{"formula": "OH-terminated amorphous HfO2 (6.7 OH nm⁻²)", "case": "reaction O-H* + MoO2Cl2 → O-MoO2Cl* + HCl at a full inhibitor layer of bis(dimethylamino)dimethylsilane (bound by SiMe2(NMe2)2 + H* → SiC4H12N* + C2H7N; 1.7 per nm²), 1.19 nm² cell, gas at 10 Pa", "xc": "transition-state theory on HSE06-D3(BJ)//r²SCAN+rVV10", "remark": "not checked against measurements; a structure isn't fully relaxed; from a constrained structure, not a true saddle; one patch of a glass that a learned potential made; with estimated vibrations", "Arrhenius activation energy for reaction from the adsorbed state (400 °C) [eV]": 0.77, "log10 of the first-order rate constant for reaction of the adsorbed species, in s⁻¹, at 400 °C": 7.4, "log10 of the rate constant of the reverse reaction in s⁻¹ at 400 °C": 12.8, "log10 of the reactive sticking probability at 400 °C": 0.0}
{"formula": "clean Cu(111) surface", "case": "reaction Ru(dmpd)2 → C14H21Ru* + H* (by C-H scission; Ru(dmpd)2 = bis(2,4-dimethylpentadienyl)ruthenium), 1.48 nm² cell, gas at 10 Pa", "xc": "transition-state theory on optB88-vdW//r²SCAN+rVV10", "remark": "r2SCAN+rVV10 missed its lab check on sticking probabilities", "Arrhenius activation energy for reaction from the adsorbed state (250 °C) [eV]": 1.23, "log10 of the first-order rate constant for reaction of the adsorbed species, in s⁻¹, at 250 °C": 0.7, "log10 of the rate constant of the reverse reaction in s⁻¹ at 250 °C": 8.0, "log10 of the reactive sticking probability at 250 °C": -7.3}
{"formula": "clean TiN (100) facet", "case": "reaction Ru(EtCp)2 → C14H17Ru* + H* (by C-H scission, on the surface's metal atoms; Ru(EtCp)2 = bis(ethylcyclopentadienyl)ruthenium) at a full inhibitor layer of butylsilane (bound by SiH3(nBu) → SiC4H11* + ½ H2; 5.6 per nm²), 1.78 nm² cell, gas at 10 Pa", "xc": "transition-state theory on r²SCAN+rVV10", "remark": "not checked against measurements; a structure isn't fully relaxed; from a constrained structure, not a true saddle; the inhibitors move aside, over an unknown barrier; with estimated vibrations", "Arrhenius activation energy for reaction from the adsorbed state (250 °C) [eV]": 6.50, "log₁₀ of the Arrhenius prefactor for the surface reaction starting from the adsorbed state, in s⁻¹, at 250 °C": 13.5, "log10 of the first-order rate constant for reaction of the adsorbed species, in s⁻¹, at 250 °C": -49.1, "log10 of the reactive sticking probability at 250 °C": -63.7}
{"formula": "Cl-covered α-cristobalite SiO2(101) (Cl coverage 4.9 nm⁻²)", "case": "reaction MoCl5 → MoCl4(Cl)* + Cl* (in which the surface's Si-Cl bond parts, with what it took from the surface in brackets), 1.63 nm² cell, gas at 10 Pa", "xc": "transition-state theory on rev-vdW-DF2//r²SCAN+rVV10", "remark": "this method missed its lab check on sticking probabilities", "Arrhenius activation energy for reaction from the adsorbed state (250 °C) [eV]": 1.32, "log10 of the first-order rate constant for reaction of the adsorbed species, in s⁻¹, at 250 °C": -1.0, "log10 of the rate constant of the reverse reaction in s⁻¹ at 250 °C": -1.6, "log10 of forward reaction events per site per second at 250 °C, disregarding the reverse reaction": -11.8}
{"formula": "clean W(110) surface", "case": "reaction AlEt3 → AlEt2* + Et* (AlEt3 = triethylaluminium) at a full inhibitor layer of aniline (bound by aniline → C6H6N* + ½ H2; 2.7 per nm²), less one molecule per cell,, 1.48 nm² cell, gas at 10 Pa", "xc": "transition-state theory on r²SCAN+rVV10", "remark": "not checked against measurements; with estimated vibrations", "Arrhenius activation energy for reaction from the adsorbed state (250 °C) [eV]": 0.42, "log₁₀ of the Arrhenius prefactor for the surface reaction starting from the adsorbed state, in s⁻¹, at 250 °C": 13.0, "log10 of the first-order rate constant for reaction of the adsorbed species, in s⁻¹, at 250 °C": 9.0, "log10 of the rate constant of the reverse reaction in s⁻¹ at 250 °C": 7.0, "log10 of forward reaction events per site per second at 250 °C, disregarding the reverse reaction": 4.3}
{"formula": "bare Ru(0001)", "case": "reaction TiCl4 → TiCl3* + Cl* at a full inhibitor layer of (dimethylamino)trimethylsilane (bound by SiMe3(NMe2) → SiC5H14N* + ½ H2; 1.9 per nm²), 1.57 nm² cell, gas at 10 Pa", "xc": "transition-state theory on optB88-vdW//r²SCAN+rVV10", "remark": "not checked against measurements; a higher saddle may lie on the way; from a constrained structure, not a true saddle; may include the layer's own decomposition; the adsorbed precursor is ionized, so this holds only at about one per cell; the inhibitors move aside, over an unknown barrier; the rate leaves out the wait in a deeper state, so may be far too fast; the top may be a constrained point on the way into the layer; with estimated vibrations", "Arrhenius activation energy for reaction from the adsorbed state (250 °C) [eV]": 0.48}
{"formula": "β-Si3N4(0001) surface with OH and NH densities of 6.0 and 6.0 nm⁻², respectively", "case": "reaction Mo(PhEt)2 → Mo(PhEt)* + PhEt (Mo(PhEt)2 = bis(ethylbenzene)molybdenum), 1.50 nm² cell, gas at 10 Pa", "xc": "transition-state theory on r²SCAN+rVV10", "remark": "this method missed its lab check on sticking probabilities; a higher saddle may lie on the way; a lower path may exist; an upper limit; the slab has a lower form; with estimated vibrations", "Arrhenius activation energy for reaction from the adsorbed state (250 °C) [eV]": 2.18, "log₁₀ of the Arrhenius prefactor for the surface reaction starting from the adsorbed state, in s⁻¹, at 250 °C": 12.8, "log10 of the first-order rate constant for reaction of the adsorbed species, in s⁻¹, at 250 °C": -8.2, "log10 of the reactive sticking probability at 250 °C": -18.7}
{"formula": "wurtzite-structure (B4) CoO(0001) with 5.7 bridging OH per nm², standing in for the native oxide of cobalt", "case": "reaction O-H* + MoO2Cl2 → O-MoO2Cl* + HCl at a full inhibitor layer of butylphosphonic acid (bound by BuPO3H2 → PC4H10O3* + H*; 2.8 per nm²), less one molecule per cell,, 1.40 nm² cell, gas at 10 Pa", "xc": "transition-state theory on optB88-vdW//r²SCAN+rVV10", "remark": "not checked against measurements; this method nearly closes the oxide's gap; with estimated vibrations", "Arrhenius activation energy for reaction from the adsorbed state (400 °C) [eV]": 0.73, "log10 of the first-order rate constant for reaction of the adsorbed species, in s⁻¹, at 400 °C": 7.0, "log10 of the rate constant of the reverse reaction in s⁻¹ at 400 °C": 11.3, "log10 of the reactive sticking probability at 400 °C": 0.0}
{"formula": "amorphous Al2O3 with 7.2 OH per nm²", "case": "reaction O-H* + MoO2(acac)2 → O-MoO2(acac)* + Hacac (MoO2(acac)2 = bis(acetylacetonato)dioxomolybdenum) at a full inhibitor layer of bis(dimethylamino)dimethylsilane (bound by SiMe2(NMe2)2 + H* → SiC4H12N* + C2H7N; 1.8 per nm²), 1.11 nm² cell, gas at 10 Pa", "xc": "transition-state theory on optB88-vdW//r²SCAN+rVV10", "remark": "not checked against measurements; a higher saddle may lie on the way; an unconfirmed saddle; crowded by its periodic images; one patch of a glass that a learned potential made; the slab has a lower form; with estimated vibrations", "Arrhenius activation energy for reaction from the adsorbed state (250 °C) [eV]": 0.80, "log10 of the first-order rate constant for reaction of the adsorbed species, in s⁻¹, at 250 °C": 2.4}